Calculated properties

Within r2SCAN, GaAgCa2 in Fm-3m is found to have an interband imaginary permittivity ε″ at 3 eV of 7.2 and an interband imaginary permittivity ε″ at 5 eV of 5.5.